{"formula": "am-InGaZnO₄", "case": "Zn atom (bonded to 4 O at 1.93 to 2.01 Å), pristine structure from quench run 2", "xc": "r2SCAN with semicore states", "remark": "such values missed their lab check; a learned potential made the glass", "QCC C_Q for Zn-67 [MHz]": 22.8}